Simulation summary

DFT-PBEsol run on α-cristobalite SiO2(101) with a single-silanol density of 4.9 nm⁻², band of the torsion of OH bonded to Si (the lower in wavenumber of 2 such; one mode per cell) at the reacting site after the step O-SiMe3* + SiH2(NEt2)2 → O-SiH2(NEt2)* + SiMe3(NEt2) (earlier: SiMe3(NMe2) binds at O-H and loses NMe2 as HNMe2), A_cell = 1.6 nm² (remark: not checked against measurements; the product may have lower forms; rough, from few k-points) finished: total in-plane IR intensity per cell (both components added) = 67 km/mol